rutile GeO2 (P42/mnm) containing 1.5×10²¹ cm⁻³ substitutional Nb on Ge sites (4.17% site fraction) (neutral dopants on a regular lattice, r2SCAN cell of the dopant-free crystal, SOC off) was studied in HSE06 on r2SCAN geometries (remark: not checked against measurements), where its Nb contribution to the conduction band minimum equals 0.4 % and its exchange splitting of the conduction band minimum (minority minus majority spin) equals 0.009 eV. rutile GeO2 (P42/mnm) containing 2.2×10²¹ cm⁻³ substitutional Nb on Ge sites (6.25% site fraction) (neutral dopants on a regular lattice, r2SCAN cell of the dopant-free crystal, SOC off) was studied in HSE06 on r2SCAN geometries (remark: not checked against measurements), where its Nb contribution to the conduction band minimum equals 0.5 % and its exchange splitting of the conduction band minimum (minority minus majority spin) equals 0.013 eV.